| formula | symmetry | system | method | result |
|---|---|---|---|---|
| cubic copper diselenide | - | - | r2SCAN meta-GGA | Se–Se nearest-neighbor distance 2.33 Å; shortest Cu–Se bond length 2.58 Å |
| Ge<sub>5</sub>F<sub>12</sub> | P2<sub>1</sub>/c | - | r2SCAN+rVV10 | constant-volume specific heat capacity at 298 K 0.611 J/(g K) |
| oP10-iron tetraboride | - | - | r2SCAN meta-GGA | Fe phonon band center 277 cm⁻¹; B phonon band center 616 cm⁻¹ |
| Cu<sub>2</sub>ZnSnS<sub>4</sub> (copper zinc tin sulphide) | Pmn2<sub>1</sub> | Sn 3d core level, reference: white tin, in space group 141 | r2SCAN meta-GGA | binding energy below the valence band edge 486.48 eV; core-level binding energy shift 1.58 eV; core-level shift in the initial-state approximation 0.88 eV; screening correction to the initial-state core-level shift 0.70 eV |
| Y<sub>3</sub>La<sub>5</sub>O<sub>12</sub> | I2<sub>1</sub>2<sub>1</sub>2<sub>1</sub> | - | r2SCAN meta-GGA | elastic modulus c<sub>11</sub> 180 GPa; elastic modulus c<sub>12</sub> 98.4 GPa; elastic modulus c<sub>13</sub> 100 GPa; elastic modulus c<sub>22</sub> 177 GPa; elastic modulus c<sub>23</sub> 99.1 GPa; elastic modulus c<sub>33</sub> 184 GPa |
| Cu<sub>2</sub>MgY<sub>2</sub> | P4/mbm | - | r2SCAN meta-GGA | Y phonon band center 116 cm⁻¹; Mg phonon band center 191 cm⁻¹; Cu phonon band center 121 cm⁻¹ |
| In<sub>5</sub>Y<sub>3</sub> | Cmcm | - | r2SCAN meta-GGA | superconducting pairing gap 0.017 meV; London length λ<sub>L</sub> 72 nm; SC coherence length (ξ) 4300 nm; electronic heat capacity coefficient renormalised by electron-phonon coupling 12 mJ/(K² mol of formula units); N(E<sub>F</sub>) for both spins 0.45 per eV per atom; free-carrier plasma frequency 3.2 eV |
| InGdBa<sub>3</sub>S<sub>6</sub> | R-3c | - | r2SCAN+rVV10 and HSE06 | highest polar longitudinal optical phonon frequency 306 cm⁻¹ |